Calculated properties

A neutral Sr monovacancy (site 1 of 2) in Sr₄N₂BrI (R-3m, no. 166) (32-atom simulation cell) was studied in LDA (remark: doubtful: the moment doesn't fit the electron count, so bands are partly filled on this k-mesh), where its total spin magnetic moment of the cell equals 1.784 μB and its max. atomic spin moment m_s equals 0.515 μB.

Hg incorporated on the Zn sublattice in Zn₂WTi₃ (P4/mmm, no. 123) (1/8 substitution) was studied in r²SCAN, where its mean density of states in a window of roughly ±0.4 eV centred on E_F equals 0.815 states/eV per atom.

Neutral interstitial O in W₂TaTi₂N₅ (P3m1, no. 156) (40-atom simulation cell) was studied in r²SCAN+D3(BJ), where its mean density of states in a window of roughly ±0.4 eV centred on E_F equals 0.373 states/eV per atom.

Within r²SCAN+SOC, a (10-10) slab of In₆PtSr₂ (P-3m1, no. 164) (11.2 Å thick film) is found to have a vacuum work function of 3.08 eV.

Ga₉CdZn₂La₃ (F222, no. 22) was studied in PBEsol (remark: doubtful: it relaxed to a cell whose proportions differ from the given one's by over 8%), where its V/N equals 19.8 Å^3/atom.

Neutral interstitial H in uranium trialuminide (Pm-3m, no. 221) (32-atom cell, U-rich growth conditions) was studied in HSE06 (remark: doubtful: it includes the strain energy of another functional's geometry), where its formation enthalpy equals 0.24 eV.

A (11-20) slab of AlLuMgO₄ (R3m, no. 160) (8.4 Å thick film) was studied in BEEF-vdW (remark: doubtful: it includes the strain energy of another functional's geometry), where its surface energy γ equals 1.16 J m⁻².

Within HSE06, the (010) surface of ScHf2NiCu2Al3 (Amm2) (16.7 Å film) is found to have a vacuum work function of 3.49 eV.

Within r²SCAN, a neutral N vacancy (5-fold site) in Mg3MnN3 (Cmcm) (28-atom cell) is found to have an average outward relaxation of the first-neighbor shell around the defect of 0.071 angstrom and a maximum host-atom displacement of 0.250 angstrom.

Within GW (G₀W₀@r²SCAN), Ga incorporated on the Al sublattice in AlMnF₅ (Cmcm, no. 63) (1/6 substitution) is found to have a theoretical largest spacing between adjacent energy levels near the Fermi level of 7.255 eV and a theoretical HOMO-LUMO gap of 7.255 eV.

Al₂Ga₂PAs₃ (Pmm2, no. 25) was studied in PBEsol, where its directional harmonic mean hole mass ⟨1/m_h*⟩⁻¹ equals 0.195 m_0, its isotropic shear modulus μ (Hill approximation) equals 42.99 GPa, its VRH Young's modulus equals 108.1 GPa, its isotropic Poisson ratio (VRH) equals 0.257, its Vickers hardness (empirical model) equals 6.492 GPa and its longitudinal sound velocity v_l (polycrystalline) equals 5.591 km s⁻¹.

The (110) surface of CrMn2Ni (Fm-3m) (6.0 Å film) was studied in PBEsol (remark: doubtful), where its magnetic moment per atom equals 1.02 μ_B/atom.

Within r²SCAN+D3(BJ)+SOC, a (0 1 0) slab of RhZrAs (Pnma, no. 62) (7.8 Å thick film) is found to have a mean density of states in a window of roughly ±0.2 eV centred on E_F of 0.531 states/eV per atom.

A (11-20) slab of ZnMgSr₂ (R3m, no. 160) (7.1 Å thick film) was studied in WC, where its vacuum work function equals 1.77 eV.

Within PBEsol, Zn₃Ni₂IrLa₃ (P-62m, no. 189) is found to have a lowest optical-branch frequency at the BZ center (negative for an imaginary mode) of 58.83 1/cm.

Within PBEsol+DMFT, Zr3Ti3Ir2 (R32) is found to have a maximum dynamically screened moment of a d shell in the paramagnetic state of 0.213 μB, an instantaneous d-shell moment (maximum over sites) of 1.623 μB and a ratio of the quasiparticle effective mass to the band mass of 1.123.

Al₆CuLa₂Si₄ (R-3m, no. 166) was studied in PBEsol, where its V/N equals 19.9 Å^3/atom.

SnCaBaAs₂ (Cmc2₁, no. 36) was studied in r²SCAN, where its V/N equals 30.5 Å^3/atom.

Hf incorporated on the Ti sublattice in TiK₂S₃ (C2/c, no. 15) (1/4 substitution) was studied in r²SCAN, where its lattice constant a equals 11.80 angstrom, its b equals 8.345 angstrom, its lattice constant c equals 6.611 angstrom, its mean distance between the dopant and its 5 nearest neighbours equals 2.462 angstrom and its ΔV/V (per-atom volumes) equals 1.966 %.

Within HSE06, Si substituting for In (site 5 of 5) in In5AlAs6 (Pm) (1 in 10) is found to have a theoretical largest spacing between adjacent energy levels near the Fermi level of 0.426 eV and a theoretical HOMO-LUMO gap of 0.000 eV.

A neutral H interstitial in CaGe3S4 (Pm) (32-atom cell, from the pure elements) was studied in rVV10 (remark: doubtful: the cells may differ in a second way, such as a distortion that only some of them made, so their differences needn't come from the stated change), where its formation enthalpy equals 1.35 eV.

Within r²SCAN+SOC, a (0 0 1) slab of MoNb₁₀ (C2/m, no. 12) (18.5 Å thick film) is found to have a mean density of states in a window of roughly ±0.2 eV centred on E_F of 1.244 states/eV per atom.

A (1 0 1) slab of ZnNb₄Si (P4/mcc, no. 124) (5.9 Å thick film) was studied in r²SCAN, where its surface energy γ equals 2.43 J m⁻².

lithium hexafluorotitanate (P-31m, no. 162) was studied in LDA (remark: doubtful), where its effective mass of electrons equals 7.75 m_0.

Within WC, Bi₂In₆Au (P2/m, no. 10) is found to have a mean density of states in a window of roughly ±0.2 eV centred on E_F of 0.453 states/eV per atom.

Co₂LaSiP (I4mm, no. 107) was studied in HSE06, where its theoretical energy gap equals 0.00 eV.

A neutral Si vacancy in Ca5Si2Bi (Fmmm) (32-atom cell, from the pure elements) was studied in PET-OMAD-S (machine-learned potential), where its formation enthalpy equals 1.99 eV.

The (110) surface of Pb3S2I2 (C2/m) (12.3 Å film) was studied in HISS+SOC (remark: doubtful: it includes the strain energy of another functional's geometry), where its surface energy γ equals 0.15 J m⁻².

Within PBEsol+D3(BJ), a sheet of Ga2TeSe (P3m1) (1 layer) (remark: doubtful) is found to have an ionisation energy of 4.98 eV.

Within PBEsol, ZnZr₂N (R-3m, no. 166) is found to have a bulk modulus B of 135 GPa.

Within HSE06, MgZr3Co2 (P4/mmm) is found to have a mean density of states in a window of roughly ±0.2 eV centred on E_F of 0.524 states/eV per atom, a spin polarization near the Fermi level of 6.87 % and a max. atomic spin moment m_s of 1.680 μB.

PtMnS₄ (P2/m, no. 10) was studied in SCAN+rVV10, where its V/N equals 18.9 Å^3/atom.